{"compound": "AlN with an amorphous structure", "system": "reaction Al-N + H2S → Al-SH + H-N of one molecule with one Al-N bond, at one 1.81 Å bond picked for a low transition state and for a low product, with the attacked Al bonded to 4 N, and the leaving N to 4 Al at angles of 86°, 109° and 126° to the bond", "method": "r2SCAN+rVV10", "remark": "a learned potential made the glass; other bonds change too; the attacked bond doesn't fully break", "zero-point correction to the transition-state energy (relative to the free gas and the empty glass) [eV]": 0.06, "zero-point correction to the reaction energy (from the free gas and the empty glass) [eV]": 0.21}
{"compound": "hydroxylated hexagonal-phase La2O3 (0001) (OH coverage = 10.0 nm⁻²)", "system": "reaction O-H* + TiCl4 → O-TiCl3* + HCl (first ligand exchange), slab model with a 1.20 nm² lateral cell", "method": "r2SCAN+rVV10", "remark": "the saddle covers only part of the step", "zero-point correction to the transition-state energy (relative to the separated reactants) [eV]": 0.04}
{"compound": "GeSe2 with an amorphous structure", "system": "reaction Ge-Se + H2 → Ge-H + H-Se of one molecule with one Ge-Se bond, single 2.56 Å bond picked for low TS energy, attacked Ge 2-fold coordinated by Se, leaving Se 2-fold coordinated by Ge, bond angle at that Se 111°", "method": "r2SCAN+rVV10", "remark": "a learned potential made the glass; other bonds change too; the highest of 2 saddles; rough, as the saddle's unstable mode wasn't resolved; a higher saddle may lie on the way", "zero-point correction to the transition-state energy (relative to the free gas and the empty glass) [eV]": 0.09}
{"compound": "WO3 with an amorphous structure", "system": "reaction W-O + HBr → W-Br + H-O of one molecule with one W-O bond, for one 1.69 Å W–O bond taken as typical, the attacked W having 5 O neighbours and the leaving O having 1 W neighbours", "method": "r2SCAN+rVV10", "remark": "a learned potential made the glass; its cells are open ones, with large voids; the attacked bond doesn't fully break", "zero-point correction to the transition-state energy (relative to the free gas and the empty glass) [eV]": 0.06, "zero-point correction to the reaction energy (from the free gas and the empty glass) [eV]": 0.13}